Crystal & System & Method & Remark & Result \\
\hline
anatase TiO$_{2}$:Al (4 Al replacing Ti, 2 O vacancies, 12-formula-unit cell) & single stress-free SQS cell, P1, axes as in undistorted anatase, a ≤ b, mechanically clamped monodomain at 0 K & LDA & the same calculation in r2SCAN+rVV10 missed its lab check & mean static dielectric constant ε$_{0}$ 14.7; static κ along the a axis 14.6; static relative permittivity along the b axis 14.6; static relative permittivity along the c axis 14.9 \\
Ti-doped monoclinic ZrO$_{2}$ (P21/c) with 25% of cation sites substituted & σ = 0, single SQS configuration, Zr$_{24}$Ti$_{8}$O$_{64}$ & r2SCAN & - & mean static dielectric constant at fixed strain 25.1; lowest principal static κ at fixed strain 18.4; intermediate principal clamped static permittivity ε^S 24.6; maximum principal static dielectric constant, strain-clamped 32.2 \\